detailed balance with unit sticking on rev-vdW-DF2 run on TiI3 on the Si-terminated (111) surface of C54-phase TiSi2 (remark: this method missed its lab check on binding energies) finished: log10 of the desorption rate constant in s⁻¹ (200 °C) = -12.6, log10 of the desorption rate constant in s⁻¹ (300 °C) = -7.4, log10 of the desorption rate constant in s⁻¹ (400 °C) = -3.7
detailed balance with unit sticking on rev-vdW-DF2 run on MoOBr3 adsorbate on a Mo/Si-terminated (110) slab of tetragonal MoSi2 (remark: this method missed its lab check on binding energies) finished: log10 of the desorption rate constant in s⁻¹ (200 °C) = -32.7, log10 of the desorption rate constant in s⁻¹ (300 °C) = -23.7, log10 of the desorption rate constant in s⁻¹ (400 °C) = -17.3
detailed balance with unit sticking on optB88-vdW//rev-vdW-DF2 run on Ti(N(CH3)2)2Cl2 adsorbed on Al-terminated γ-TiAl(110) (remark: the same calculation in rev-vdW-DF2 missed its lab check on binding energies) finished: log10 of the desorption rate constant in s⁻¹ (200 °C) = -2.9, log10 of the desorption rate constant in s⁻¹ (300 °C) = 1.4, log10 of the desorption rate constant in s⁻¹ (400 °C) = 4.4
detailed balance with unit sticking on r2SCAN+rVV10//rev-vdW-DF2 run on HF on Mo(110) (remark: the same calculation in rev-vdW-DF2 missed its lab check on binding energies) finished: log10 of the desorption rate constant in s⁻¹ (200 °C) = 9.9, log10 of the desorption rate constant in s⁻¹ (300 °C) = 10.6, log10 of the desorption rate constant in s⁻¹ (400 °C) = 11.0
detailed balance with unit sticking on rev-vdW-DF2 run on SiH2F2 on the Ni/Si-terminated NiSi(010) surface (b < a < c setting) (remark: this method missed its lab check on binding energies) finished: log10 of the desorption rate constant in s⁻¹ (200 °C) = 8.4, log10 of the desorption rate constant in s⁻¹ (300 °C) = 9.8, log10 of the desorption rate constant in s⁻¹ (400 °C) = 10.8
detailed balance with unit sticking on r2SCAN+rVV10//rev-vdW-DF2 run on SiF3N(CH3)2 adsorbed on Si-terminated TaSi2(10-12) (remark: the same calculation in rev-vdW-DF2 missed its lab check on binding energies) finished: log10 of the desorption rate constant in s⁻¹ (200 °C) = 11.3, log10 of the desorption rate constant in s⁻¹ (300 °C) = 12.3, log10 of the desorption rate constant in s⁻¹ (400 °C) = 12.9
detailed balance with unit sticking on r2SCAN+rVV10//rev-vdW-DF2 run on CH3CCH adsorbed on the Al-terminated Al3Ti(110) surface (remark: the same calculation in rev-vdW-DF2 missed its lab check on binding energies) finished: log10 of the desorption rate constant in s⁻¹ (200 °C) = -5.0, log10 of the desorption rate constant in s⁻¹ (300 °C) = -1.1, log10 of the desorption rate constant in s⁻¹ (400 °C) = 1.6
detailed balance with unit sticking on rev-vdW-DF2 run on O3 on Ir(211) (remark: this method missed its lab check on binding energies; a stray imaginary mode, so a lower structure may lie near; some starts fell apart, so it may be short-lived) finished: log10 of the desorption rate constant in s⁻¹ (200 °C) = -22.1, log10 of the desorption rate constant in s⁻¹ (300 °C) = -15.6, log10 of the desorption rate constant in s⁻¹ (400 °C) = -11.0
detailed balance with unit sticking on optB88-vdW//rev-vdW-DF2 run on AlH2F on W(110) (remark: the same calculation in rev-vdW-DF2 missed its lab check on binding energies; some starts fell apart, so it may be short-lived) finished: log10 of the desorption rate constant in s⁻¹ (200 °C) = -16.4, log10 of the desorption rate constant in s⁻¹ (300 °C) = -10.7, log10 of the desorption rate constant in s⁻¹ (400 °C) = -6.7
detailed balance with unit sticking on rev-vdW-DF2 run on Ta((CH3)3CN)(N(CH3)2)3 adsorbed on Al-terminated Al3Ta(110) (remark: this method missed its lab check on binding energies) finished: log10 of the desorption rate constant in s⁻¹ (200 °C) = -3.3, log10 of the desorption rate constant in s⁻¹ (300 °C) = 1.2, log10 of the desorption rate constant in s⁻¹ (400 °C) = 4.4
detailed balance with unit sticking on optB88-vdW//rev-vdW-DF2 run on C2H6 on Ru(0001) (remark: the same calculation in rev-vdW-DF2 missed its lab check on binding energies) finished: log10 of the desorption rate constant in s⁻¹ (200 °C) = 11.1, log10 of the desorption rate constant in s⁻¹ (300 °C) = 11.5, log10 of the desorption rate constant in s⁻¹ (400 °C) = 11.8
detailed balance with unit sticking on rev-vdW-DF2 run on CH2NH on Rh(111) (remark: this method missed its lab check on binding energies) finished: log10 of the desorption rate constant in s⁻¹ (200 °C) = 0.1, log10 of the desorption rate constant in s⁻¹ (300 °C) = 3.2, log10 of the desorption rate constant in s⁻¹ (400 °C) = 5.3
detailed balance with unit sticking on optB88-vdW//rev-vdW-DF2 run on EtCpH adsorbed on Al/Ni-terminated NiAl(110), EtCpH: 1-ethylcyclopentadiene (remark: the same calculation in rev-vdW-DF2 missed its lab check on binding energies) finished: log10 of the desorption rate constant in s⁻¹ (200 °C) = 10.0, log10 of the desorption rate constant in s⁻¹ (300 °C) = 11.3, log10 of the desorption rate constant in s⁻¹ (400 °C) = 12.2
detailed balance with unit sticking on RPBE//rev-vdW-DF2 run on AlHI2 on Al/Ir-terminated IrAl(110) (remark: the same calculation in rev-vdW-DF2 missed its lab check on binding energies; a bond is so stretched that an adsorbate may be little more than its pieces; some starts fell apart, so it may be short-lived) finished: log10 of the desorption rate constant in s⁻¹ (200 °C) = -7.4, log10 of the desorption rate constant in s⁻¹ (300 °C) = -3.2, log10 of the desorption rate constant in s⁻¹ (400 °C) = -0.2
detailed balance with unit sticking on rev-vdW-DF2 run on Co(acac)2 adsorbed on Al/Co-terminated CoAl(110), acac: acetylacetonate (remark: this method missed its lab check on binding energies) finished: log10 of the desorption rate constant in s⁻¹ (200 °C) = -7.0, log10 of the desorption rate constant in s⁻¹ (300 °C) = -1.9, log10 of the desorption rate constant in s⁻¹ (400 °C) = 1.6
detailed balance with unit sticking on r2SCAN+rVV10//rev-vdW-DF2 run on WOCl2 adsorbed on Si-terminated tetragonal WSi2(112) (remark: the same calculation in rev-vdW-DF2 missed its lab check on binding energies; may be bound too weakly, as this method favours another spin; some starts fell apart, so it may be short-lived) finished: log10 of the desorption rate constant in s⁻¹ (200 °C) = -27.1, log10 of the desorption rate constant in s⁻¹ (300 °C) = -19.1, log10 of the desorption rate constant in s⁻¹ (400 °C) = -13.5
detailed balance with unit sticking on optB88-vdW//rev-vdW-DF2 run on CH3CH2CH2CH3 on Co(0001) (remark: the same calculation in rev-vdW-DF2 missed its lab check on binding energies) finished: log10 of the desorption rate constant in s⁻¹ (200 °C) = 10.0, log10 of the desorption rate constant in s⁻¹ (300 °C) = 10.9, log10 of the desorption rate constant in s⁻¹ (400 °C) = 11.5
detailed balance with unit sticking on optB88-vdW//rev-vdW-DF2 run on Cl* on Si-terminated Mo3Si(110) (* = surface-bound atom) (remark: the same calculation in rev-vdW-DF2 missed its lab check on binding energies) finished: log10 of the desorption rate constant in s⁻¹ (200 °C) = -20.7, log10 of the desorption rate constant in s⁻¹ (300 °C) = -14.6, log10 of the desorption rate constant in s⁻¹ (400 °C) = -10.3
detailed balance with unit sticking on RPBE//rev-vdW-DF2 run on Ni(CH2CHCH2)Cp adsorbed on Ni-terminated δ-Ni2Si(100) (axes b < a < c) (remark: the same calculation in rev-vdW-DF2 missed its lab check on binding energies) finished: log10 of the desorption rate constant in s⁻¹ (200 °C) = 5.2, log10 of the desorption rate constant in s⁻¹ (300 °C) = 7.6, log10 of the desorption rate constant in s⁻¹ (400 °C) = 9.2
detailed balance with unit sticking on rev-vdW-DF2 run on CH3CHCH2 on Al/Rh-terminated RhAl(110) (remark: this method missed its lab check on binding energies) finished: log10 of the desorption rate constant in s⁻¹ (200 °C) = 6.9, log10 of the desorption rate constant in s⁻¹ (300 °C) = 8.6, log10 of the desorption rate constant in s⁻¹ (400 °C) = 9.8
detailed balance with unit sticking on rev-vdW-DF2 run on SiClI3 adsorbed on the Si-terminated HfSi(210) surface (b < c < a) (remark: this method missed its lab check on binding energies; an adsorbate has partly split; a pose with a barely broken bond is lower; some starts fell apart, so it may be short-lived) finished: log10 of the desorption rate constant in s⁻¹ (200 °C) = -15.3, log10 of the desorption rate constant in s⁻¹ (300 °C) = -9.7, log10 of the desorption rate constant in s⁻¹ (400 °C) = -5.9
detailed balance with unit sticking on RPBE//rev-vdW-DF2 run on TaF4 adsorbed on N-terminated ε-TaN(10-11) (remark: the same calculation in rev-vdW-DF2 missed its lab check on binding energies) finished: log10 of the desorption rate constant in s⁻¹ (200 °C) = -13.7, log10 of the desorption rate constant in s⁻¹ (300 °C) = -8.1, log10 of the desorption rate constant in s⁻¹ (400 °C) = -4.2
detailed balance with unit sticking on optB88-vdW//rev-vdW-DF2 run on Pt(CH3)2(CO)2 adsorbed on Si-terminated PtSi(011) (axes b < a < c) (remark: the same calculation in rev-vdW-DF2 missed its lab check on binding energies) finished: log10 of the desorption rate constant in s⁻¹ (200 °C) = 3.1, log10 of the desorption rate constant in s⁻¹ (300 °C) = 5.6, log10 of the desorption rate constant in s⁻¹ (400 °C) = 7.4
detailed balance with unit sticking on optB88-vdW//rev-vdW-DF2 run on SiF2 adsorbed on Co/Si-terminated CoSi(100) (remark: the same calculation in rev-vdW-DF2 missed its lab check on binding energies) finished: log10 of the desorption rate constant in s⁻¹ (200 °C) = -5.2, log10 of the desorption rate constant in s⁻¹ (300 °C) = -1.5, log10 of the desorption rate constant in s⁻¹ (400 °C) = 1.1
detailed balance with unit sticking on optB88-vdW//rev-vdW-DF2 run on SiCl2 adsorbed on the Si-terminated NiSi2(111) surface (remark: the same calculation in rev-vdW-DF2 missed its lab check on binding energies) finished: log10 of the desorption rate constant in s⁻¹ (200 °C) = -1.2, log10 of the desorption rate constant in s⁻¹ (300 °C) = 1.9, log10 of the desorption rate constant in s⁻¹ (400 °C) = 4.1
detailed balance with unit sticking on RPBE//rev-vdW-DF2 run on CuI on Cu(111) (remark: the same calculation in rev-vdW-DF2 missed its lab check on binding energies) finished: log10 of the desorption rate constant in s⁻¹ (200 °C) = -1.8, log10 of the desorption rate constant in s⁻¹ (300 °C) = 1.2, log10 of the desorption rate constant in s⁻¹ (400 °C) = 3.3
detailed balance with unit sticking on RPBE//rev-vdW-DF2 run on I2 adsorbed on RhSi(011) (MnP type, b < a < c setting) with Si termination (remark: the same calculation in rev-vdW-DF2 missed its lab check on binding energies; some starts fell apart, so it may be short-lived) finished: log10 of the desorption rate constant in s⁻¹ (200 °C) = 9.6, log10 of the desorption rate constant in s⁻¹ (300 °C) = 10.6, log10 of the desorption rate constant in s⁻¹ (400 °C) = 11.2